Simulation summary

At the r2SCAN level, HfVRh6 in P4/mmm shows a ΔEf of -0.59 eV per atom.
At the r2SCAN level, Pd4NiSr2Ge3 in P-4m2, no. 115 shows a ΔEf of -0.59 eV per atom.
According to r2SCAN, Sn2ZnTb in P4/nmm, no. 129 has a ΔEf of -0.50 eV per atom.
According to r2SCAN, AuRhMg in Cm, no. 8 has a ΔEf of -0.36 eV per atom.